cubic indium oxide, Be incorporated on the In sublattice (Be_In), charge +1, spin 1, on the In site with 6 O at a mean 2.19 Å, about C1 symmetry, nucleus: In with 6 O at 2.14 to 2.32 Å, 2.24 Å from the atom with the most spin by PBEsol on HSE06 geometries (remark: a lower, rearranged state exists; the isotropic part lacks core polarization) -> A_iso(¹¹⁵In) -41.5 MHz, ¹¹⁵In dipolar hyperfine coupling T (A∥ = A_iso + 2T) -0.81 MHz
cubic indium phosphide (space group F-43m), P–Mg complex (P_In–Mg_In), charge 0, spin 1/2, about C1 symmetry, nucleus: In with 4 P at 2.54 to 2.61 Å, 6.46 Å from the atom with the most spin by DD-PBE0 on HSE06 geometries (remark: the isotropic part lacks core polarization) -> A_iso(¹¹⁵In) 141 MHz, ¹¹⁵In dipolar hyperfine coupling T (A∥ = A_iso + 2T) 6.69 MHz
InGaZnO4 (IGZO) (space group P2/m), interstitial N atom (N_i), Ga and Zn ordered in rows, charge 0, spin 1/2, about Cs symmetry, nucleus: In with 6 O at 2.11 to 2.26 Å, 2.93 Å from the atom with the most spin, mean of 2 alike by HSE06 hybrid DFT (remark: the isotropic part lacks core polarization) -> A_iso(¹¹⁵In) 127 MHz, ¹¹⁵In dipolar hyperfine coupling T (A∥ = A_iso + 2T) 7.99 MHz